DFT results

| Formula | Space group | Theory | Remark | Highest-frequency Γ mode without LO–TO splitting [cm^-1] |
|---|---|---|---|---|
| NiTi3Si8 | Pm-3m | PET-OMat-S (machine-learned potential) | without LO-TO splitting | 395 |